At the LAK level, rutile MgF2 (P4_2/mnm) shows a hole mass (harmonic mean over directions) of 2.883 m_e.

According to WC, ZnSe (+2% axial strain in the [001] direction) has a hole mass (harmonic mean over directions) of 0.207 m_e, an energy relative to the unstrained cell of 1.144 meV/atom and a uniaxial stress, positive in tension of 0.939 GPa. As measured, unstrained ZnSe (zincblende, F-43m) has a hole mass of 0.6 m_e (300 K).